[r2SCAN+rVV10] GaMe3 adsorbed on Si(100)-(2×1), with one OH and one H on each dimer, and every OH on the same side of the row, molecular adsorption, coverage 0.85 nm⁻²: deformation energy of the surface = 0.10 eV, deformation energy of the adsorbate = 0.14 eV, interaction energy of the deformed adsorbate and surface = -1.14 eV, nonlocal dispersion term of the adsorption energy = -0.32 eV